DFT results

| formula | space group | case | method | result |
|---|---|---|---|---|
| tetragonal Ag2BeSiS4 | I-4, tetragonal | gap: G0W0, wavelength: 248, thickness: 500 | r2SCAN+rVV10 with independent particles and G0W0's gap | polarization-dependent absorption edge shift 0.26 eV; abs. coeff. (248 nm) 42.32 per μm; maximum theoretical power conversion efficiency (PCE) of a solar absorber layer 500 nm thick 0.2 %; IPA optical dielectric constant 5.63; Abbe's number 20.2 |
| tetragonal ordered Mg0.25Zn0.75Te | I-42m, tetragonal | gap: own, wavelength: 589, thickness: 500 | r2SCAN with independent particles and r2SCANh's gap | polarization-dependent absorption edge shift 0.00 eV; abs. coeff. (589 nm) 0.00 per μm; maximum theoretical power conversion efficiency (PCE) of a solar absorber layer 500 nm thick 11.0 %; IPA optical dielectric constant 6.62 |
| Cu2ZnSiS4 | Pmn21 | gap: HSE06, wavelength: 1550, thickness: 500 | r2SCAN+rVV10 with independent particles and HSE06's gap | polarization-dependent absorption edge shift 0.24 eV; abs. coeff. (1550 nm) 0.00 per μm; maximum theoretical power conversion efficiency (PCE) of a solar absorber layer 500 nm thick 5.2 %; IPA optical dielectric constant 6.27 |
| chalcopyrite MgSnP2 | - | gap: HSE06, wavelength: 589, thickness: 500 | r2SCAN with independent particles and HSE06's gap | polarization-dependent absorption edge shift 0.10 eV; abs. coeff. (589 nm) 0.00 per μm; maximum theoretical power conversion efficiency (PCE) of a solar absorber layer 500 nm thick 15.2 %; IPA optical dielectric constant 7.95 |
| crednerite CuMnO2 | - | gap: HSE06, wavelength: 589, thickness: 50 | r2SCAN+U with independent particles and HSE06's gap | polarization-dependent absorption edge shift 0.13 eV; abs. coeff. (589 nm) 0.00 per μm; maximum theoretical power conversion efficiency (PCE) of a solar absorber layer 50 nm thick 6.5 %; IPA optical dielectric constant 5.76 |
| calcite-type InBO3 | - | gap: HSE06, wavelength: 589, thickness: 500 | r2SCAN with independent particles and HSE06's gap | polarization-dependent absorption edge shift 0.71 eV; abs. coeff. (589 nm) 0.00 per μm; maximum theoretical power conversion efficiency (PCE) of a solar absorber layer 500 nm thick 0.0 %; IPA optical dielectric constant 3.20; Abbe's number 56.9 |
| CdSnAsP | I212121 | - | r2SCAN with independent particles and HSE06's gap | polarization-dependent absorption edge shift 0.12 eV; IPA optical dielectric constant 11.30; maximum theoretical power conversion efficiency (PCE) of a solar absorber layer 500 nm thick 22.3 %; abs. coeff. (589 nm) 12.34 per μm |
| orthorhombic Bi2TeSe2 | Pnma, orthorhombic | gap: HSE06, wavelength: 589, thickness: 500 | r2SCAN with independent particles and HSE06's gap | polarization-dependent absorption edge shift 0.19 eV; abs. coeff. (589 nm) 32.96 per μm; maximum theoretical power conversion efficiency (PCE) of a solar absorber layer 500 nm thick 27.8 %; IPA optical dielectric constant 16.24 |
| cubic La3YO6 (lanthanum yttrium oxide) | Ia-3, cubic | gap: HSE06, wavelength: 589, thickness: 500 | r2SCAN with independent particles and HSE06's gap | polarization-dependent absorption edge shift 0.00 eV; abs. coeff. (589 nm) 0.00 per μm; maximum theoretical power conversion efficiency (PCE) of a solar absorber layer 500 nm thick 0.0 %; IPA optical dielectric constant 3.74; Abbe's number 37.8 |
| monoclinic InSbS4 | P2/m, monoclinic | - | r2SCAN+rVV10 with independent particles and HSE06's gap | polarization-dependent absorption edge shift 0.20 eV; IPA optical dielectric constant 7.73; maximum theoretical power conversion efficiency (PCE) of a solar absorber layer 500 nm thick 19.1 %; abs. coeff. (589 nm) 9.01 per μm |
| triclinic YZr4O9 (yttrium zirconium oxide) | P1, triclinic | - | r2SCAN with independent particles and HSE06's gap | polarization-dependent absorption edge shift 0.16 eV; IPA optical dielectric constant 6.30; maximum theoretical power conversion efficiency (PCE) of a solar absorber layer 30 nm thick 11.7 %; abs. coeff. (589 nm) 12.50 per μm |
| CuPt-ordered In0.5Ga0.5P | - | gap: HSE06, wavelength: 589, thickness: 500 | r2SCAN with independent particles and HSE06's gap | polarization-dependent absorption edge shift 0.18 eV; abs. coeff. (589 nm) 1.75 per μm; maximum theoretical power conversion efficiency (PCE) of a solar absorber layer 500 nm thick 22.6 %; IPA optical dielectric constant 8.88 |
| tetragonal LiCuIn2Te4 (lithium copper indium telluride) | I-4, tetragonal | - | r2SCAN with independent particles and HSE06's gap | polarization-dependent absorption edge shift 0.01 eV; IPA optical dielectric constant 7.93; maximum theoretical power conversion efficiency (PCE) of a solar absorber layer 500 nm thick 25.8 %; abs. coeff. (589 nm) 3.98 per μm |
| orthorhombic CuInSeS | I2_12_12_1, orthorhombic | gap: HSE06, wavelength: 1310, thickness: 500 | r2SCAN with independent particles and HSE06's gap | polarization-dependent absorption edge shift 0.07 eV; abs. coeff. (1310 nm) 0.00 per μm; maximum theoretical power conversion efficiency (PCE) of a solar absorber layer 500 nm thick 31.2 %; IPA optical dielectric constant 7.92 |
| orthorhombic Bi2Ga4O9 (bismuth gallium oxide) | Pbam, orthorhombic | gap: own, wavelength: 580, thickness: 500 | r2SCAN with independent particles and r2SCANh's gap | polarization-dependent absorption edge shift 0.25 eV; abs. coeff. (580 nm) 0.00 per μm; maximum theoretical power conversion efficiency (PCE) of a solar absorber layer 500 nm thick 0.0 %; IPA optical dielectric constant 4.09; Abbe's number 28.1 |
| orthorhombic CaMoO3 | - | - | r2SCAN+U with independent particles and r2SCAN+U's gap | polarization-dependent absorption edge shift 0.13 eV; IPA optical dielectric constant 6.12; abs. coeff. (589 nm) 20.45 per μm; maximum theoretical power conversion efficiency (PCE) of a solar absorber layer 100 nm thick 13.7 % |